Computed values

## palladium(II) selenide (space group P42/m, No. 84), uniaxial [100] strain of +2%
DFT (PBEsol) results
density of states within about 0.4 eV of the Fermi level: 0.223 states/eV per atom
energy relative to the unstrained cell: 1.609 meV/atom
uniaxial stress, positive in tension: 1.363 GPa

## Pd3Ni3GeSi2 (space group P-6), -2% biaxial strain in the (0001) plane
SevenNet-0 (machine-learned potential) results
energy relative to the unstrained cell: 5.496 meV/atom
mean in-plane stress, positive in tension: -3.585 GPa

## AlSc3O6 (space group R3, No. 146), uniaxial [0001] strain of -3%
PET-MAD-S 1.6 (machine-learned potential) results
energy relative to the unstrained cell: 6.916 meV/atom
uniaxial stress, positive in tension: -6.785 GPa

## HfNbCN (space group P4/mmm, No. 123)
PET-MAD-S 1.6 (machine-learned potential) results
remark: without LO-TO splitting
highest zone-center phonon frequency: 596 cm⁻¹

## Mo2SSe3, sheet
HSE06@PBE results
calculated band gap: 2.10 eV

## Au5HI4 (space group I4/mmm, No. 139)
DFT (PBEsol) results
remark: doubtful: it includes the strain energy of another functional's geometry
formation energy: 0.02 eV per atom

## MnCoP (space group Pnma, No. 62)
DFT-LDA results
net magnetic moment: 0.99 μB per atom
experiment: saturation moment per atom 1 μB (approximate)

## GeSiO4 (space group F-43m, No. 216)
DFT (PBEsol) results
shear modulus (Hill average): 41.01 GPa
Young's modulus (Hill average): 111.5 GPa
elastic constant C11: 159.6 GPa
elastic constant C12: 117.5 GPa
elastic constant C44: 63.92 GPa